First-principles data

formula; symmetry; system; theory; remark; result
gas-phase conversion of Ru(OH)2Cl2 to Ru(OH)3Cl via protonolysis by H2O with release of HCl; -; -; PBE0-D3(BJ)//ωB97X-D3(BJ); the same calculation in ωB97M-V missed its lab check on transition metals' reaction enthalpies; enthalpy of reaction at 298 K 19.6 kJ/mol
gaseous WO2(NEt2)2; -; name: bis(diethylamido)dioxotungsten; ωB97M-V//ωB97X-D3(BJ); -; ΔE_relax (cation, neutral geometry → cation geometry) -0.26 eV
Ni(EtCp)2 adsorbed on Ni/Si-terminated NiSi(111) precovered with 1.3 (EtCp) per nm²; -; 1.54 nm² cell; RPBE//rev-vdW-DF2; the same calculation in rev-vdW-DF2 missed its lab check on clean surfaces; "adsorption energy ΔE_ads (exothermic negative) -0.23 eV; adsorption energy difference from the bare surface (positive if weaker) 0.36 eV"
gaseous (CH2SiH3)2; -; name: 1,4-disilabutane; binary-encounter-Bethe (BEB) theory on G0W0 levels//ωB97X-D3(BJ); not checked against measurements; "σ_ion (total, electron impact, 100 eV) 13.9 Å²; σ_ion (total, electron impact, 200 eV) 10.5 Å²; σ_ion (total, electron impact, 500 eV) 5.90 Å²; σ_ion (total, electron impact, 1000 eV) 3.51 Å²"
aqueous-phase H2O2 oxidation of the Si-H bond in SiH(OH)2-H; -; 3 further explicit waters, etchant at 1 mol/L, an alternative to the lowest path found, multistep oxidation; ωB97M-V/C-PCM//B3LYP-D4; "this method missed its lab check; probably too high, as this functional overestimates saddles with a long O-O bond"; overall free-energy barrier ΔG‡ (25 °C, largest climb from the reactants or any earlier minimum) 126.8 kJ/mol
ordered Hf0.5Zr0.5O2; Pc; Ga–Ga defect pair (Ga_Hf–Ga_Hf), polar orthorhombic phase, Hf and Zr in alternate (001) planes, charge -1, spin 1/2, about C1 symmetry, nucleus: O with 1 Ga at 1.90 Å, 1 Zr at 2.16 Å and 1 Hf at 2.23 Å, 2.88 Å from the atom with the most spin; PBEsol on HSE06 geometries; this charge is never the stable one; "Fermi contact hyperfine coupling a_iso of ¹⁷O -4.16 MHz; ¹⁷O anisotropic hfi parameter (A∥ − a)/2 -7.28 MHz; nuclear quadrupole coupling constant of ¹⁷O -3.79 MHz; site spin magnetisation (Voronoi-cell integration) 0.045 electrons"
zinc-blende gallium(III) arsenide; -; vacancy–H defect pair (Va_As–H_i), net spin 0 μB at charge 0 and 1 μB at charge -1, in a metastable form at charge 0 and -1; DD-r2SCAN; one charge is never the lowest (negative U); "trap level E_t − E_v (0/1-) 1.16 eV; trap depth E_c − E_t (0/1-) 0.19 eV"
baddeleyite (zirconium oxide); -; Cl–vacancy defect pair (Cl_O–Va_O), charge +2, spin 1/2, on the O site with 3 Zr at a mean 2.09 Å and the O site with 3 Zr at a mean 2.09 Å, about C1 symmetry, nucleus: Zr with 6 O at 2.03 to 2.28 Å, 3.48 Å from the atom with the most spin; PBEsol on HSE06 geometries; "hardly checked against measurements for such a metal; the orbital term is left out, and may be large; the isotropic part lacks core polarization"; axial hyperfine parameter b of ⁹¹Zr (defined by A∥ = a + 2b) -10.8 MHz